Within r2SCAN with semicore states, an O atom (bonded to 2 In and 2 Zn at 1.97 to 2.19 Å) in a-InGaZnO₄ (cooling rate 270 K/ps) (no defects, quench #2) (remark: such values missed their lab check; a learned potential made the glass) is found to have an electric quadrupole coupling constant C_Q of the O-17 nucleus of -2.43 MHz.